Computed values

Q: What does DFT (r2SCAN) give for a Pt-on-In substitution (PtIn) in bixbyite In2O3 (No. 206) (S6-symmetric In site, charge +2, 1 unpaired electron) (remark: sensitive to a small gap between the defect's levels)?
A: The stretching force constant between Pt and O (the 2 nearest O) is 10.9 eV/Å², the stretching force constant between Pt and O (the 3rd to 4th nearest O) is 10.2 eV/Å² and the stretching force constant between Pt and O (the 5th to 6th nearest O) is 9.9 eV/Å².